Simulation summary

r²SCAN+rVV10//rev-vdW-DF2 gives the reaction Ti(CH3CH(CH3)O)2* → Ti(CH3CH(CH2)O)(CH3CH(CH3)O)* + H* on Si/Ti-terminated C54-TiSi2(131) (axes a < b < c) (remark: the same calculation in rev-vdW-DF2 missed its lab check; the barrier may be too low, as DFT didn't follow the whole path) an activation barrier from the adsorbed reactant of 0.86 eV. rev-vdW-DF2 gives breakdown of Pt(CH3)(CO) already adsorbed on platinum (111) into Pt(CO)* and CH3* (remark: this method missed its lab check) an activation barrier from the adsorbed reactant of 0.45 eV. r²SCAN+rVV10//rev-vdW-DF2 gives the reaction Hf(NH2)Cp2* → HfCp2* + NH2* on Hf/N-terminated HfN(100) (remark: the same calculation in rev-vdW-DF2 missed its lab check) an activation barrier from the adsorbed reactant of 1.22 eV. RPBE//rev-vdW-DF2 gives MoOF4* → MoOF3* + F* on Mo(110) already carrying 7.1 × 10¹⁴ CH3/cm² (1.12 nm² cell) (remark: the layer rearranges into a higher form than its reference, and a lower one may exist; the barrier may be too high, as the path starts above the reactants' lowest state; the reactant is unbound in this method, so this means little) an activation barrier from the adsorbed reactant of 0.43 eV. RPBE//rev-vdW-DF2 predicts that H transfer to the surface (SiHCl3* → SiCl3* + H*) on the Si-terminated NbSi2(10-12) slab with a preadsorbed F layer of 16.3 atoms nm⁻² (1.53 nm² cell) (remark: the surface itself rearranges; the layer has a lower arrangement that the search missed; the barrier may be too high, as the path starts above the reactants' lowest state; the layer rearranges into a higher form than its reference, and a lower one may exist; may include a further rebuilding of the surface; the reactant is unbound in this method, so this means little) has an activation barrier from the adsorbed reactant of 4.74 eV. RPBE//rev-vdW-DF2 gives the reaction Ir(CH2CHCH2)(CO)* → Ir(CH2CHCH2)* + CO* on Ir(100) an activation barrier from the adsorbed reactant of 0.01 eV. rev-vdW-DF2 gives dissociation of adsorbed cyclo[C(O)CHCH2CHCHCHCHCH] into cyclo[CCHCH2CHCHCHCHCH]* and O* on Rh(100) (remark: this method missed its lab check) an activation barrier from the adsorbed reactant of 1.39 eV. rev-vdW-DF2 gives the reaction SiH2I2* → SiHI2* + H* on Si-terminated Mo3Si(110) precovered with 8.9 Si per nm² (1.35 nm² cell) (remark: this method missed its lab check on clean surfaces' barriers; DFT didn't follow the whole path) an activation barrier from the adsorbed reactant of 0.18 eV and an energy of the transition state relative to the gas-phase reactant of -0.47 eV. RPBE//rev-vdW-DF2 predicts that the reaction SiCl2OH* → SiClOH* + Cl* on Si-terminated Mo5Si3(110) has an activation barrier from the adsorbed reactant of 0.36 eV. r²SCAN+rVV10//rev-vdW-DF2 gives the reaction Al(C2H5)2(EtCp)* → Al(C2H5)(EtCp)* + C2H5* on Al/Ru-terminated RuAl(110) (remark: the same calculation in rev-vdW-DF2 missed its lab check; an adsorbate's ring lies on the surface, and has nearly left its metal; the slab's lower magnetic state isn't used) an activation barrier from the adsorbed reactant of 0.23 eV. rev-vdW-DF2 gives the reaction CoCp2* → Co(Cp)* + (Cp)* on Co/Si-terminated CoSi(100) precovered with 14.1 Si per nm² (1.56 nm² cell) (remark: this method missed its lab check on clean surfaces' barriers; DFT didn't follow the whole path) an activation barrier from the adsorbed reactant of 1.36 eV and an energy of the transition state relative to the gas-phase reactant of 0.13 eV. r²SCAN+rVV10//rev-vdW-DF2 predicts that the reaction Ru(CH3)Cp(CO)2* → Ru(CH3)(CO)2* + (Cp)* on Ru(0001) precovered with 10.1 O per nm² (1.59 nm² cell) (remark: the same calculation in rev-vdW-DF2 missed its lab check on clean surfaces' barriers; DFT didn't follow the whole path) has an activation barrier from the adsorbed reactant of 2.48 eV and an energy of the transition state relative to the gas-phase reactant of 0.65 eV. r²SCAN+rVV10//rev-vdW-DF2 gives SiCl* → Cl* + Si* on Co/Si-terminated CoSi2(110) (remark: the same calculation in rev-vdW-DF2 missed its lab check) an activation barrier from the adsorbed reactant of 1.23 eV. optB88-vdW//rev-vdW-DF2 predicts that the reaction BH2N(C(CH3)(NCH3))(CH3)* → BHN(C(CH3)(NCH3))(CH3)* + H* on Co(0001) (remark: the same calculation in rev-vdW-DF2 missed its lab check; a lower, chelated state may have been missed) has an activation barrier from the adsorbed reactant of 0.38 eV. r²SCAN+rVV10//rev-vdW-DF2 predicts that the reaction Me-amd* → CH3CNCH3* + CH3N* on Al/Cu-terminated η2-CuAl(001) (axes b < c < a) (Me-amd: N,N'-dimethylacetamidinate) (remark: the same calculation in rev-vdW-DF2 missed its lab check; a much lower path may exist) has an activation barrier from the adsorbed reactant of 1.46 eV. RPBE//rev-vdW-DF2 gives the decomposition of CH3CH(CH2)NC(CH3)NCH(CH3)CH3* into CH3CH(CH2)NC(CH2)NCH(CH3)CH3* and H* over Ni/Si-terminated NiSi(010) (lattice constants ordered b < a < c) (remark: may include a sideways shift of the top layer, which this method favours) an activation barrier from the adsorbed reactant of 0.90 eV.